Within PBEsol, neutral hydrogen in an interstitial position in NbO2 [I4_1/a, No. 88] (supercell of 24 atoms, under niobium-rich conditions) is found to have a ΔE_f of 0.8 eV.